Calculated properties

Formula, Symmetry, Functional, K0 [GPa]
ordered In0.2Ga0.8As, I-4, GFN1-xTB (tight binding), 60